Calculated properties

When cubic LuCs3F6 (Fm-3m, no. 225) is calculated with r2SCAN meta-GGA, the computed Eg^dir is 5.656 eV.